Calculated properties

GaEt3 adsorbed on chlorinated monoclinic HfO2(-111), with 2.3 terminal Cl and 6.9 bridging Cl per nm², non-dissociative adsorption, θ = 0.76 nm⁻² by r²SCAN+rVV10 => shortest bond from adsorbate Ga to surface Cl 2.84 Å, largest change in Ga-C bond length on adsorption 0.013 Å